DFT (r2SCAN) predicts that the (100) surface of RhAg2Zn5 in I4/mmm, tetragonal (5.9 Å film) has a mean nearest-neighbour distance of 2.613 angstrom, a height difference between the highest and lowest nuclei in the film of 4.175 angstrom and a minimum atomic pair distance r_min of 2.522 angstrom.
DFT-PBEsol gives the (010) surface of NpPt in Cmcm, orthorhombic (15.4 Å film) a mean nearest-neighbour distance of 2.820 angstrom, a height difference between the highest and lowest nuclei in the film of 12.97 angstrom and a minimum atomic pair distance r_min of 2.783 angstrom.